Calculated properties

## clean GaN(10-10) surface, F atom (bonded to B; one of 2 alike) of intact adsorbed BF3, θ = 1.01 nm⁻²
r²SCAN ΔSCF on r²SCAN+rVV10 geometries results
remark: its lab check passed, but had no case like this; partly dissociated, with a bond stretched by over 18%
core-level F 1s binding energy (from the vacuum level of the adsorbate-free surface, calibrated to one measured line): 690.48 eV

## clean NiSi(010) surface (indexed in Pnma with b as the shortest axis), F atom (bonded to Si of the surface; one of 2 alike) of reacted SF4 (split into F2S (on Ni) and 2 × F (on Si)), θ = 0.89 nm⁻²
r²SCAN ΔSCF on r²SCAN+rVV10 geometries results
remark: its lab check passed, but had no case like this; the thin slab distorts; the surface is metastable, as it has a lower form; other products may be lower
core-level F 1s binding energy (from the Fermi level, calibrated to one measured line): 685.00 eV

## Si(001)–Si4O5N2 interface, added F atom (bonded to 2 Si at 1.67 to 2.03 Å with an angle of 146°; 0.3 Å into the amorphous Si4O5N2 from the interface) at an O vacancy with added F (charge +1; 0.3 Å into the amorphous Si4O5N2 from the interface) in a stack
HSE06 ΔSCF results
remark: atoms' shifts narrowly missed their lab check; one small model of the interface
core-level F 1s binding energy (from the valence band maximum of Si, calibrated to one measured line): 687.43 eV

## pristine (001) facet of m-HfO2, F atom (bonded to Mo, and to 2 Hf of the surface) of intact adsorbed MoF6, θ = 0.95 nm⁻²
r²SCAN ΔSCF on r²SCAN+rVV10 geometries results
remark: its lab check passed, but had no case like this; the surface is metastable, as it has a lower form; partly dissociated, with a bond stretched by over 18%; at best metastable, as a reacted form is lower; a bond of the surface opens
core-level F 1s binding energy (from the vacuum level of the adsorbate-free surface, calibrated to one measured line): 691.03 eV

## clean GaAs(110) surface, F atom (in F5W; bonded to W; F-W 1.87 Å) of the adsorbed product of the step WF6 → WF5* + F*, θ = 0.74 nm⁻²
r²SCAN ΔSCF on r²SCAN+rVV10 geometries results
remark: its lab check passed, but had no case like this; the product may have lower forms; less sure, as electrons probably drifted into a level that the hole pulls down
core-level F 1s binding energy (from the vacuum level of the adsorbate-free surface, calibrated to one measured line): 689.42 eV

## (0001) surface of α-quartz (SiO2) with 9.7 geminal silanol groups per nm², F atom (bonded to Ti; accepting an H bond from O; one of 4 alike) of intact adsorbed TiF4, θ = 0.70 nm⁻²
PBEsol ΔSCF on r²SCAN+rVV10 geometries results
remark: its lab check passed, but had no case like this
core-level F 1s binding energy (from the vacuum level of the adsorbate-free surface, calibrated to one measured line): 690.22 eV

## Si0.5Ge0.5(100) surface with OH bound to the Si atom and H to the Ge atom of each dimer, on alternating sides of the row, F atom (bonded to Ge of the surface; accepting an H bond from O) of reacted XeF2 (split into Xe (with no bond to the surface), F (on Ge) and F (on Si)), θ = 0.82 nm⁻²
PBEsol ΔSCF on r²SCAN+rVV10 geometries results
remark: its lab check passed, but had no case like this; one random arrangement of the alloy; other products may be lower
core-level F 1s binding energy (from the vacuum level of the adsorbate-free surface, calibrated to one measured line): 688.93 eV

## bare Pt(111), F atom (in ClF; bonded to Cl) of reacted ClF3 (split into ClF (on Pt) and 2 × F (on Pt)), coverage 0.94 per nm²
RPBE ΔSCF on r²SCAN+rVV10 geometries results
remark: its lab check passed, but had no case like this; other products may be lower
core-level F 1s binding energy (from the Fermi level, calibrated to one measured line): 683.10 eV

## fluorinated wurtzite ZnO(10-10), with 11.9 F per nm², F atom (bonded to 3 Zn of the surface) of reacted F2 (split into 2 × F (on Zn)), coverage 0.75 per nm²
r²SCAN ΔSCF on r²SCAN+rVV10 geometries results
remark: its lab check passed, but had no case like this; the surface is metastable, as it has a lower form; other products may be lower
core-level F 1s binding energy (from the vacuum level of the adsorbate-free surface, calibrated to one measured line): 691.94 eV

## nitrided SiO2 on (001) silicon, added F atom (bonded to 1 Si at 1.61 Å; 0.7 Å into the amorphous SiO2 from the interface) at a Si dangling bond (backed by three Si, a model of the Pb1 centre) with added F (charge 0; at the interface) in a stack
r²SCAN ΔSCF on HSE06 geometries results
remark: atoms' shifts narrowly missed their lab check; one small model of the interface
core-level F 1s binding energy (from the valence band maximum of Si, calibrated to one measured line): 685.38 eV

## bare (110)-oriented tungsten surface, F atom (bonded to 2 W of the surface; one of 2 alike) of the adsorbed product of the step WF5* → WF4* + F* (earlier: WF6 dissociates at its bond to F), θ = 0.88 nm⁻²
r²SCAN ΔSCF on r²SCAN+rVV10 geometries results
remark: its lab check passed, but had no case like this; the product may have lower forms
core-level F 1s binding energy (from the Fermi level, calibrated to one measured line): 684.48 eV

## Si(100)-(2×1):F with F–Si–Si–F dimers, F atom (in C5H2F6O2; bonded to C; F-C 1.34 Å; one of 3 alike) of reacted hexafluoroacetylacetone (enol) (inserted into a surface Si-Si bond), θ = 0.85 nm⁻²
HSE06 ΔSCF on r²SCAN+rVV10 geometries results
remark: its lab check passed, but had no case like this; other products may be lower
core-level F 1s binding energy (from the vacuum level of the adsorbate-free surface, calibrated to one measured line): 693.13 eV